DFT results

Al₈N₇P in Cm, V_Al⁰ defect (site 2 of 8), 32-atom simulation cell by TM (remark: doubtful) -> total spin moment ms of the cell 0.193 μB, maximum site-projected spin moment 0.015 μB
In₆N₅As in P3m1, V_In⁰ defect (site 6 of 6), 36-atom simulation cell by PBEsol+D3 (remark: doubtful: the moment doesn't fit the electron count, so bands are partly filled on this k-mesh) -> total spin moment ms of the cell 1.422 μB, maximum site-projected spin moment 0.491 μB
chalcopyrite magnesium silicon arsenide in I4̄2d, Hf_Mg defect, substitution level 1/10 by TASK -> total spin moment ms of the cell 1.983 μB, maximum site-projected spin moment 1.005 μB
RaPdO₃ in P6₃mc, Ag_Pd defect, substitution level 1/6 by r²SCAN -> total spin moment ms of the cell 1 μB, maximum site-projected spin moment 0.338 μB